Within DFT-PBEsol, rhombohedral HfVCSi (R3m, #160) is found to have a heat of formation of -0.56 eV per atom. orthorhombic CSe2 (Pbcn, #60) was studied in hybrid DFT (HSE06), where its calculated E_g equals 2.77 eV. cubic VNbFe4 intermetallic (F-43m, #216) was studied in rMS-RPBEl (remark: doubtful), where its N(E) within ~0.2 eV of E_F equals 0.995 states/eV per atom, its spin polarization near the Fermi level equals -16.71 % and its highest spin moment of any atom equals 1.815 μ_B. Li2CrBr4 (C2/m) (on the lattice of Li2CrCl4) was studied in hybrid DFT (HSE06), where its calculated E_g equals 2.65 eV. Within HSE06+D3, monoclinic C3H9ClSi (P21/m, #11) (external pressure of 2 GPa) (remark: doubtful) is found to have a directional harmonic mean hole mass ⟨1/m_h*⟩⁻¹ of 1.607 mₑ. monoclinic Cd4Cu2S5O (C2/m, #12) was studied in DFT-PBEsol, where its cell length a equals 5.562 Å, its cell parameter along the b axis equals 14.09 Å, its lattice parameter c equals 5.506 Å, its ρ_calc equals 5.873 g/cm³, its mean nearest-neighbor separation equals 2.305 Å and its conventional unit cell angle β equals 99.20 degrees. Within r²SCAN+D3(BJ), monoclinic C10H4Br2N4S4 (P21/c, #14) is found to have a heat of formation of 0.12 eV per atom. trippkeite CuAs2O4 ((110) biaxial strain, ε = -1.5%) was studied in r²SCAN+D3(BJ) (remark: doubtful), where its CBM effective mass equals 2.91 mₑ.